AM05 run on Ba2Ge4Rh5 in Fmmm, orthorhombic, neutral v(Rh) (site 1 of 3), 33-atom supercell, elemental reference states (remark: doubtful: it includes the strain energy of another functional's geometry) finished: defect formation energy = 1.6 eV
PET-MAD-S 1.6 (machine-learned potential) run on BaSr2Cu in R3m, neutral Sr vacancy (site 2 of 2), 28-atom cell, from the pure elements finished: defect formation energy = 1.0 eV
vdW-DF2 run on Pt3Se4Te2, neutral v(Se) (site 1 of 4) in a sheet, 27-atom supercell, elemental reference states (remark: doubtful: it includes the strain energy of another functional's geometry) finished: defect formation energy = 1.2 eV
r²SCAN+rVV10 run on Al3PSb2 in P3m1, trigonal, neutral v(Al) (site 2 of 6), 36-atom supercell, elemental reference states finished: defect formation energy = 4.0 eV